Simulation summary

| Crystal | Case | Functional | Remark | Quadrupole coupling C_Q of ¹⁷O [MHz] |
|---|---|---|---|---|
| amorphous-phase InGaZnO4 | O atom (bonded to 1 In and 2 Ga; 3.48 Å from the defect) at interstitial H (charge -1; as a hydroxyl; nearest metals Ga at 2.5 Å, Ga at 2.7 Å, In at 2.8 Å, Ga at 3.2 Å and Zn at 3.2 Å) | HSE06 on r2SCAN geometries | such values missed their lab check; a learned potential made the glass; it may ionize in a larger cell; metals trap two of the electrons, and in HSE06 such forms are almost never as stable as charge +1; includes a lasting rearrangement of the glass | 5.28 |
| amorphous In-Ga oxide (In:Ga = 1:5) | O atom (bonded to 2 Ga; to 1 In and 2 Ga without the defect; 1.52 Å from the defect) at interstitial H (charge -1; as a hydroxyl; nearest metals Ga at 2.5 Å, Ga at 2.5 Å, Ga at 2.7 Å, Ga at 3.0 Å and Ga at 3.1 Å) | HSE06 on r2SCAN geometries | such values missed their lab check; a learned potential made the glass; metals trap two of the electrons, and in HSE06 such forms are almost never as stable as charge +1; includes a lasting rearrangement of the glass | 4.40 |